Formula & Symmetry & Case & measured & Theory & Remark & E$_{vac}$ − E$_{CBM}$ [eV] \\
\hline
AgOF & C2/m & (010) surface, 9.6 Å film & - & HSE06 & - & 5.54 \\
ScPS$_4$ & - & Pb$_{\mathrm{Sc}}$ center in a sheet, 1-in-6 replacement & - & PBEsol & - & 6.20 \\
ZnBeS$_2$(010) surface & Cm, no. 8 & film 7.2 angstroms in thickness & - & BEEF-vdW & - & 3.22 \\
ZrP$_2$O$_6$F$_2$ & P-3m1, no. 164 & two-dimensional (2D) nanosheet, 1 ML & - & OFR2 & - & 3.40 \\
HfSe$_3$ & - & two-dimensional (2D) nanosheet & - & HISS & - & 4.54 \\
Sb4STe5 & C2/m & sheet, 1 layer & - & HLE16 & - & 5.15 \\
Cs2SrSn2Se4 & C2/m & (010) surface, 4.2 Å film & - & r2SCAN & doubtful: the cells may differ in a second way, such as a distortion that only some of them made, so their differences needn't come from the stated change & 2.93 \\
BeCdSe2 & Pmc21 & (010) surface, 13.9 Å film & - & r2SCAN+D3(BJ)-ATM & - & 3.44 \\
ZrHf$_2$S$_2$Se$_4$ & - & v$_{\mathrm{Hf}}^{0}$ center in a sheet, 27-atom supercell & - & HISS & doubtful: the cell, or its vacuum, may be too small for this result & 6.38 \\
IrLaO$_4$(001) surface & P2$_1$/c, no. 14 & film 3.7 angstroms in thickness & - & PBEsol & doubtful: this method may have relaxed the cell to another structure than the given one & 4.21 \\
KGeNO(100) surface & Pca2$_1$, no. 29 & film 8.6 angstroms in thickness & - & r2SCAN+rVV10 & - & 2.25 \\
Mo$_2$S$_2$SeTe & Pm, no. 6 & two-dimensional (2D) nanosheet, 3-layer & - & r2SCAN & doubtful & 3.79 \\
TlAsTe$_2$(11-20) surface & R3m, no. 160 & film 4.2 angstroms in thickness & - & PBEsol & - & 3.62 \\
Y$_2$CS(11-20) surface & P6$_3$/mmc, no. 194 & film 5.5 angstroms in thickness & - & r2SCAN & - & 2.83 \\
Al2AsSb & P3m1 & (11-20) surface, 4.2 Å film & - & vdW-DF3-opt1 & - & 3.89 \\
Cu$_2$MgSe$_2$(11-20) surface & R-3m, no. 166 & film 11.7 angstroms in thickness & - & r2SCAN & - & 4.02 \\
CdCu$_2$GeS$_3$Se(010) surface & Cm, no. 8 & film 3.9 angstroms in thickness & - & HSE06 & - & 3.61 \\
KGdS2 & R-3m & (11-20) surface, 6.1 Å film & - & PBEsol & - & 3.02 \\
InAl3P3Sb & R3m & (11-20) surface, 6.1 Å film & - & HSE06 & - & 4.76 \\
ordered PbSe$_{0.6}$Te$_{0.4}$(010) surface & Immm, no. 71 & film 12.5 angstroms in thickness & - & PBEsol & - & 3.72 \\
Ba4CaTe5 & - & (11-20) film, about 10 Å thick ({110} on the underlying cubic axes), with Pb for the outermost Ba & - & HSE06 & - & 4.06 \\
Sn$_2$BaTe$_3$(010) surface & P-1, no. 2 & film 20.9 angstroms in thickness & - & PBEsol & - & 4.64 \\
K2CdGeO4 & I-4 & (100) surface, 5.9 Å film & - & LDA & - & 2.49 \\
BiSbS$_2$I$_2$ & Pmn2$_1$, no. 31 & two-dimensional (2D) nanosheet, 1 ML & - & r2SCAN+D3(BJ) & - & 3.88 \\
Ag$_2$SrGeS$_4$(001) surface & I222, no. 23 & film 7.6 angstroms in thickness & - & r2SCAN+SOC & - & 3.59 \\
Li$_6$S$_2$Se(101) surface & I4/mmm, no. 139 & film 7.9 angstroms in thickness & - & PBEsol & - & 1.67 \\
SnCu$_2$S$_3$ & - & (010)-oriented slab, approximately 11 Å thick, indexed in the ordered unit cell, with Se on the outermost S sites & - & MS0 & - & 4.39 \\
GaMgAs(001) surface & C2, no. 5 & film 15.0 angstroms in thickness & - & r2SCAN+D3(BJ)-ATM & doubtful: the cell's symmetry or starting geometry may have kept it from a lower structure & 3.05 \\
Al$_2$GeS(110) surface & I-42d, no. 122 & film 7.9 angstroms in thickness & - & EV93 & - & 3.77 \\
Gd2S3-type Y$_2$O$_3$(001) surface & Pnma, no. 62 & film 6.4 angstroms in thickness & Y2O3 (Ia-3): electron affinity = 1.84 eV & HSE06 & - & 3.26 \\
SnMg$_2$SiP$_4$(100) surface & I-4, no. 82 & film 5.8 angstroms in thickness & - & HSE06 & - & 3.73 \\
ZrSi2O6 & C2/c & (001) surface, 10.2 Å film & - & N12-SX & - & 2.14 \\